LiNiCo₃S₄ [P4̄2m] | DFT (r2SCAN) | theoretical VBM–CBM gap 0.00 eV
RbYbLuF₆ [I4mm] | hybrid DFT (HSE06) | theoretical VBM–CBM gap 0.82 eV
LiAl(CO3)2 [R-3] | hybrid DFT (HSE06) | theoretical VBM–CBM gap 6.86 eV
BeHF [I4̄m2] | hybrid DFT (HSE06) | theoretical VBM–CBM gap 7.79 eV
HgTaBr₇ [P1] | hybrid DFT (HSE06) | theoretical VBM–CBM gap 3.02 eV
CaAg₂GeS₄ [Pmn2₁] | DD-RSH-CAM with spin-orbit coupling | theoretical VBM–CBM gap 3.22 eV
Cu₃Hg₂S₂Cl₃ [C2/m] | hybrid DFT (HSE06) | theoretical VBM–CBM gap 1.83 eV
NaB₂F₇ [C2], ISPIN = 1 | DFT (PBE) | theoretical VBM–CBM gap 8.04 eV